{"formula": "UGeTe", "sg": "I4/mmm", "xc": "PBEsol", "net spin moment [μB/atom]": 0.58}
{"formula": "monoclinic MnPtSe3S", "sg": "Pm", "case": "120° spiral spin structure", "xc": "rev-vdW-DF2", "net spin moment [μB/atom]": 0.00}
{"formula": "MnPt3Co2", "sg": "Pmm2", "xc": "v2-sregTM", "net spin moment [μB/atom]": 1.39}
{"formula": "FeIr2Zn", "sg": "P4/mmm", "case": "+3% biaxial strain in the (001) plane", "xc": "PBEsol", "net spin moment [μB/atom]": 0.00}
{"formula": "cubic Y2Mo2O7", "sg": "Fd-3m", "case": "+1.6% [001] uniaxial strain", "xc": "PBEsol", "net spin moment [μB/atom]": 0.36}
{"formula": "cubic Ni7Ge", "sg": "Fm-3m", "xc": "WC", "net spin moment [μB/atom]": 0.32}
{"formula": "monoclinic KNaMnCl6", "sg": "C2", "case": "UUD spin structure", "xc": "r2SCAN", "net spin moment [μB/atom]": 0.11}
{"formula": "tetragonal RuFe3Zn4", "sg": "P4/mmm", "xc": "vdW-DF2", "net spin moment [μB/atom]": 0.96}